r2SCAN gives a pair of substitutional Mn and P atoms on the Cu sublattice of Cu [Fm-3m, no. 225] (108-atom host supercell) a Mn-P distance (in the most stable configuration found) of 2.56 Å.